Simulation summary

1. fluorinated wurtzite ZnO(10-10), with 11.9 F per nm², ligand transfer F* + CH3COOH → CH3COO* + HF, which hands CH3COO to a top Zn atom (originally bonded to 4 F and 1 O), 1.34 nm² cell: r2SCAN+rVV10 (remark: the surface is metastable, as it has a lower form) Bader charge of the reacting Zn at the TS 1.47 e, Bader charge of the reacting F at the TS -0.77 e, Bader charge of the reacting H at the TS 0.67 e